Calculated properties

- Lu (P63/mmc), -2.25% uniaxial strain along [0001]: DFT-r2SCAN (remark: doubtful: the pseudopotential, basis or grid may have caused an error; without LO-TO splitting) top zone-centre optical mode 129 1/cm
- NbGaC2 (P-3m1, no. 164): PET-OMAD-S (machine-learned potential) (remark: without LO-TO splitting) top zone-centre optical mode 668 1/cm
- CuAlSSe (R3m, no. 160): DFT-PBE (remark: without LO-TO splitting) top zone-centre optical mode 504 1/cm
- Sn2CO (R-3m, no. 166): DFT-PBE (remark: without LO-TO splitting) top zone-centre optical mode 300 1/cm